Calculated properties

Formula; System; Theory; Remark; Result
SiClF2 on the Co/Si-terminated (100) surface of CoSi; -; rev-vdW-DF2; -; "nearest surface Co distance from adsorbate Si 2.23 Å; nearest surface Co distance from adsorbate Cl 2.38 Å; d(F–Si) in the adsorbate 1.61 Å; d(Si–Cl) in the adsorbate 2.27 Å"
SiH2(NMe2)2 adsorbed on bare Co(0001); adsorbed without dissociation, 1.19/nm²; vdW-DF2; at best metastable, as a reacted form is lower in r2SCAN+rVV10; minimum Si-Co distance between adsorbate Si and surface Co 2.32 Å
surface-bound SiHCl on silicon-terminated CoSi2(111); -; rev-vdW-DF2; some starts fell apart, so it may be short-lived; "nearest surface Co distance from adsorbate Si 2.25 Å; nearest-neighbor distance from adsorbate Si to surface Si 2.43 Å; d(Si–H) in the adsorbate 1.49 Å; d(Si–Cl) in the adsorbate 2.08 Å"